Calculated properties

r2SCAN+rVV10 run on Y4TaN5 (I4) finished: shear modulus G = 133 GPa, Young's modulus E = 317 GPa
r2SCAN run on LaTi3NbN5 (Cmc21), (130) surface finished: surface energy σ = 1.22 J/m2
r2SCAN run on Zr₆CN (112̄4) (P3̄1c) finished: vacuum work function = 3.15 eV
r2SCAN+rVV10 run on Ta₃TiS₆ (100) (Pmma) finished: vacuum work function = 3.09 eV
r2SCAN run on Tl2Ir2O7 (P3121) finished: atomic volume = 12.2 Å³ per atom
PBEsol run on PdGaSn (F-43m) finished: E_form = -0.43 eV atom⁻¹
HSE06 run on CrY₂O₆ (Pnma) finished: calculated Eg^dir = 3.32 eV
r2SCAN run on AlGaFeSe₄ (I4̄) finished: atomic volume = 24.5 Å³ per atom
r2SCAN run on HfCeCaPN₅ (Fmmm) finished: atomic volume = 11.9 Å³ per atom
r2SCAN+U+rVV10 run on NiAs₂O₄ (110) (P4₂/mbc) finished: surface energy σ = 0.53 J/m2
r2SCAN+rVV10 run on SnSc₃KS₆ (P2₁/m) finished: magnetic moment = 0.00 Bohr magnetons per atom
r2SCAN+U+rVV10 run on Mg₂CuO₃ (001) (P4/nmm) finished: VBM depth below vacuum = 5.77 eV